amorphous In-Ga-Zn oxide (In:Ga:Zn = 4:2:3), Zn atom (bonded to 4 O at 1.91 to 2.06 Å), defect-free, quenched sample 3 by r²SCAN with semicore states (remark: such values missed their lab check; a learned potential made the glass) → C_Q(⁶⁷Zn) -17.9 MHz
Si_Pd in the outermost atomic layer of Pd(111) by rev-vdW-DF2 → vertical offset of Si above the highest atoms of the clean substrate -0.34 Å, off-center displacement of Si 0.34 Å, nearest-neighbor Si–Pd distance 2.48 Å, QTAIM charge of Si 0.70 e, maximum host-atom displacement 0.07 Å
amorphous In-Ga-Zn-O (In:Ga:Zn = 1:3:2), Ga atom (bonded to 4 O; 3.74 Å from the defect) (the lower in coupling of 2 such) at an O vacancy (charge 0; the missing O was bonded to 3 Ga; nearest metals Ga at 1.4 Å, Ga at 1.7 Å, Ga at 2.1 Å, Ga at 3.5 Å and Ga at 3.5 Å) by LAK on r²SCAN geometries (remark: such values missed their lab check; a learned potential made the glass; the sign means little, as η is near 1) → nuclear quadrupole coupling constant C_Q of ⁷¹Ga -21.4 MHz
ZrCl₄ on a free-standing WSe₂ monolayer, associative (non-dissociative) adsorption at 0.66 nm⁻² by RPBE-D3//r²SCAN+rVV10 (remark: not checked against measurements) → adsorbate binding energy E_b (more negative = stronger binding) -0.54 eV
Si-substituted ZrO₂ (monoclinic, P21/c) with a Si cation fraction of 6.25%, on a (111) polar-phase template at 0% epitaxial strain, in its own energetically favored orientation, one Zr₃₀Si₂O₆₄ quasirandom configuration by DFT-r2SCAN (remark: not checked against measurements; the monoclinic phase is strongly distorted) → energy referenced to the polar Pca21 film 16.6 meV per formula unit
TiSi2 in Fddd, (011) surface, outer planes as cut: Si2/Ti2/Si2/Si2 at depths of 0.0/1.0/1.9/3.0 Å, axes: 4.8 × 8.3 × 8.5 Å by RPBE//rev-vdW-DF2 (remark: not checked against measurements) → work function φ 4.8 eV [measured: TiSi2 (Fddd): work function 3.95 eV]
two-atom system of uncharged Zn and W in free space, lowest-energy state found, separate α and β spatial orbitals by scalar-relativistic Hartree-Fock (remark: unlike r2SCAN's) → 2M_S at R = 0.35 Å 2, 2M_S at R = 0.6 Å 4, 2M_S at R = 0.9 Å 4, 2M_S at R = 1 Å 4, 2M_S at R = 1.1 Å 4, 2M_S at R = 1.2 Å 4
gas-phase dissociative electron attachment e⁻ + SbPhCl2 → SbCl2⁻ + Ph by B2GP-PLYP-D3(BJ)//ωB97X-D3(BJ) (remark: not checked against measurements; a ground state's spin is unsure) → E_th (thermochemical, 0 K) 1.18 eV
slab model of the orthorhombic Pca21 ZrO₂ (101) surface (free-standing, 8 cation layers), polar along c, 1 O removed from each face per 37 Å² cell and 2 Cl added per O removed, polarity labels refer to the as-cut slab by r²SCAN on r²SCAN+rVV10 geometries (remark: not checked against measurements; the film left that phase as it relaxed, and what it became depends on the search) → area-normalized excess energy ΔE/2A (average of both faces, relative to the crystal and free HCl and H₂O at 0 K) 0.541 J/m², energy with respect to the bulk monoclinic (P21/c) phase and isolated HCl and H₂O molecules at 0 K 206.6 meV per cation, reaction energy ΔE_r of the pristine film with HCl, releasing H₂O, per O replaced by 2 Cl (negative if favourable) -3.147 eV, vacuum level difference between the polar faces (positive minus negative) 0.01 eV
self-trapped holes (a peroxide at charge +2) in amorphous In-Zn oxide (In:Zn = 1:3), on atoms within a few Å of an O site at the top of the valence band, originally bonded to Zn at 1.96 Å, Zn at 2.03 Å, In at 2.17 Å, In at 2.18 Å, Fermi level at the conduction band minimum, against the perfect film by DFT-HSE06 (remark: a learned potential made the glass; not checked against measurements, and a related check on crystals missed; a single hole may be bound too weakly; one site in one model; a lower form of another sort isn't counted) → energy of formation for charge state +1 1.65 eV
two-atom system of uncharged Si and Mo in free space, lowest-energy state found, separate α and β spatial orbitals by scalar-relativistic r²SCAN → 2M_S at R = 1.8 Å 4
monoclinic hafnia in P2₁/c, monoclinic, pair made of a F atom occupying an O lattice site and H at an interstitial site (F_{O}–Hᵢ), O site with 3 Hf ligands, mean bond length 2.08 Å, net spin moment 1 μB when the charge is -1 and 0 μB when it is -2, metastable geometry at charge -2 by r²SCAN + one-dimensional multiphonon theory with HSE06 coupling (remark: one charge is never the lowest (negative U); one charge would lose its carrier to a band; such values missed their lab check badly, and real capture can be far faster) → electron trapping cross-section at 300 K, direct multiphonon mechanism, trap charge -1 before capture 4.1e-22 cm²